Computed values

With HSE06, we obtain for La incorporated on the Zr sublattice (La$_\text{Zr}$) in zircon-type ZrSiO$_{4}$ (net spin 2 μB at charge +1 and 1 μB at charge 0) a mass-weighted structural difference ΔQ = (Σ m$_{i}$ ΔR_i²)^½ between charge states +1 and 0 of 2.12 amu^½ Å and a maximum atomic displacement between charge states +1 and 0 of 0.19 Å.
With DD-r2SCAN, we obtain for S incorporated on the O sublattice (S$_\text{O}$) in hexagonal GeO$_{2}$ (net spin 0 μB at charge +2 and 1 μB at charge +1, in a metastable form at charge +2) (remark: the same atoms are lower as another defect) a mass-weighted structural difference ΔQ = (Σ m$_{i}$ ΔR_i²)^½ between charge states +2 and +1 of 9.92 amu^½ Å and a maximum atomic displacement between charge states +2 and +1 of 1.16 Å.
With r²SCAN, we obtain for Au on Zr's site in monoclinic ZrO2 (space group P21/c) (net spin 1 μB at charge +2 and 0 μB at charge +1, in a metastable form at charge +1) (remark: one charge would lose its carrier to a band) a mass-weighted structural difference ΔQ = (Σ m$_{i}$ ΔR_i²)^½ between charge states +2 and +1 of 1.97 amu^½ Å and a maximum atomic displacement between charge states +2 and +1 of 0.16 Å.
Calculations on O interstitial near the amorphous HfO$_{2}$/amorphous InGaZnO$_{4}$ interface (0.7 Å into the amorphous InGaZnO4 from interface 2, bonded to 1 Hf + 1 In + 1 O at charge +1, bonded to 2 Hf + 1 In at charge -2) with HSE06 (remark: one site in one model; one charge is only metastable; the glass itself may hold the carrier; this method missed its lab check; includes rebonding) yield a mass-weighted atomic displacement on charge capture or emission, ΔQ (0/-1) of 7.7 amu^½ Å.
With DD-r2SCAN, we obtain for Ag incorporated on the Ti sublattice (Ag$_\text{Ti}$) in tetragonal SrTiO$_{3}$ (space group I4/mcm) (net spin 1 μB at charge 0 and 2 μB at charge -1) (remark: one charge is never the lowest (negative U); depends on the cell's size; may include a distortion of the host itself) a mass-weighted structural difference ΔQ = (Σ m$_{i}$ ΔR_i²)^½ between charge states 0 and -1 of 1.98 amu^½ Å and a maximum atomic displacement between charge states 0 and -1 of 0.14 Å.
Calculations on interstitial O near the interface of amorphous HfO2 on amorphous In3GaZn2O8 (5.4 Å into the amorphous In3GaZn2O8 from interface 2, bonded to 2 O at charge +2, bonded to 2 In + 1 Zn at charge -2) with HSE06 (remark: one site in one model; the glass itself may hold the carrier; includes a wider rearrangement of the stack; the defect moves or rebonds away from this site; not converged with the cell's size; its depth differs with its charge; this method missed its lab check; includes rebonding) yield a mass-weighted atomic displacement on charge capture or emission, ΔQ (0/-2) of 22.4 amu^½ Å.
Calculations on Pb on Cd's site in zinc-blende CdTe (space group F-43m) (net spin 1 μB at charge +1 and 0 μB at charge 0) with DD-r2SCAN yield a mass-weighted structural difference ΔQ = (Σ m$_{i}$ ΔR_i²)^½ between charge states +1 and 0 of 3.15 amu^½ Å and a maximum atomic displacement between charge states +1 and 0 of 0.10 Å.
With HSE06, we obtain for a pair made of a Si self-interstitial and an Au substitutional (Si$_\text{i}$–Au$_\text{Si}$) in diamond cubic Si (net spin 0 μB at charge +1 and 1 μB at charge 0) (remark: it has rearranged away from the named sites; one charge is never the lowest (negative U)) a mass-weighted structural difference ΔQ = (Σ m$_{i}$ ΔR_i²)^½ between charge states +1 and 0 of 16.42 amu^½ Å and a maximum atomic displacement between charge states +1 and 0 of 1.14 Å.
Calculations on Bi incorporated on the Zn sublattice (Bi$_\text{Zn}$) in wurtzite ZnO (space group P6$_{3}$mc) (net spin 1 μB at charge +2 and 0 μB at charge +1) with r²SCAN (remark: one charge would lose its carrier to a band) yield a mass-weighted structural difference ΔQ = (Σ m$_{i}$ ΔR_i²)^½ between charge states +2 and +1 of 1.52 amu^½ Å and a maximum atomic displacement between charge states +2 and +1 of 0.14 Å.
With DD-r2SCAN, we obtain for vanadium (V, which isn't a vacancy) on Si's site next to a vacancy of Si in 4H-SiC (space group P63mc) (on the hexagonal site of Si and the quasi-cubic site of Si, net spin 0 μB at charge +1 and 1 μB at charge 0, in a metastable form at charge +1) (remark: the same atoms are lower as another defect; the spin is unsure; may be a broken-symmetry spin state) a mass-weighted structural difference ΔQ = (Σ m$_{i}$ ΔR_i²)^½ between charge states +1 and 0 of 0.74 amu^½ Å and a maximum atomic displacement between charge states +1 and 0 of 0.06 Å.
With HISS, we obtain for a pair made of an O-site vacancy and an O-site vacancy (V$_\text{O}$–V$_\text{O}$) in hafnium zirconium oxide (HfZrO$_{4}$) (space group Pc) (on the O site with 2 Hf + 2 Zr neighbours at a mean 2.19 Å and the O site with 2 Hf + 2 Zr neighbours at a mean 2.19 Å, net spin 0 μB at charge 0 and 1 μB at charge -1, in a metastable form at charge 0) (remark: one charge is never the lowest (negative U)) a mass-weighted structural difference ΔQ = (Σ m$_{i}$ ΔR_i²)^½ between charge states 0 and -1 of 1.97 amu^½ Å and a maximum atomic displacement between charge states 0 and -1 of 0.12 Å.
Calculations on a pair made of the H interstitial and Y incorporated on the Hf sublattice (H$_\text{i}$–Y$_\text{Hf}$) in m-HfO$_{2}$ (net spin 0 μB at charge 0 and 1 μB at charge -1) with DD-r2SCAN (remark: one charge is never the lowest (negative U)) yield a mass-weighted structural difference ΔQ = (Σ m$_{i}$ ΔR_i²)^½ between charge states 0 and -1 of 2.50 amu^½ Å and a maximum atomic displacement between charge states 0 and -1 of 0.20 Å.